DFT results

An ordered monolayer of the carboxylic acid C12H25NO2 (R-COOH → RCOO* + ½ H2, R = 11-aminoundecyl) on bare Ta(110) (3.72 molecules per nm², 2 per cell) was studied in optB88-vdW on rev-vdW-DF2 geometries (remark: not checked against measurements; noisy by about 0.05 eV), where its substrate work function before coating equals 4.99 eV. Within optB88-vdW on rev-vdW-DF2 geometries, an ordered monolayer of the carboxylic acid C19H38O2 (R-COOH → RCOO* + ½ H2, R = octadecyl) on adsorbate-free Ru(0001) surface (5.29 molecules per nm², 1 per cell) (remark: not checked against measurements; noisy by about 0.05 eV) is found to have a substrate work function before coating of 5.32 eV. An ordered monolayer of the thiol C18H38S (R-SH → RS* + ½ H2, R = octadecyl) on bare WC(0001), ending in W (3.9 molecules per nm², 2 per cell) was studied in optB88-vdW on rev-vdW-DF2 geometries (remark: not checked against measurements; noisy by about 0.05 eV), where its substrate work function before coating equals 5.10 eV. An ordered monolayer of the phosphonic acid C7H9O3P (R-PO(OH)2 → RPO3H* + ½ H2, R = benzyl) on bare NiAl(110) (3.46 molecules per nm², 2 per cell) was studied in optB88-vdW on rev-vdW-DF2 geometries (remark: not checked against measurements; noisy by about 0.05 eV), where its substrate work function before coating equals 4.89 eV.